Computed values

With GGA-PBEsol, we obtain for TiC$_3$O$_8$ [C2, No. 5] (remark: doubtful) a harmonic mean of the directional hole effective masses of 3.221 m0.

With revPBE, we obtain for BePdF$_6$ [R$\bar{3}$, No. 148] (-3.6% biaxial strain in the (0001) plane, other dimensions held) a harmonic mean of the directional hole effective masses of 3.425 m0.

Calculations on SnGeSe$_2$ [Pmc2$_1$, No. 26] (+1% biaxial strain in the (001) plane) with GGA-PBE yield a harmonic mean of the directional hole effective masses of 0.398 m0.

With GGA-PBE, we obtain for Ba$_3$SnNb$_2$O$_9$ [P$\bar{3}$m1, No. 164] a harmonic mean of the directional hole effective masses of 0.494 m0.

Calculations on CdSn3O4 [P4mm] with vdW-DF-cx yield a harmonic mean of the directional hole effective masses of 0.995 m0.

Calculations on TiGe2O6 [C222] with GGA-PBEsol (remark: doubtful) yield a harmonic mean of the directional hole effective masses of 3.362 m0.

With PBE+D3(BJ), we obtain for Mg$_3$Cd$_2$Zn$_3$S$_8$ [Cmm2, No. 35] a harmonic mean of the directional hole effective masses of 0.497 m0.

With GGA-PBE, we obtain for AlN (-1% uniaxial strain along [0001]) a harmonic mean of the directional hole effective masses of 0.657 m0, an E$_{strained}$ − E$_{unstrained}$ of 1.073 meV per atom and a longitudinal stress in uniaxial tension (+) or compression (−) of -3.109 GPa.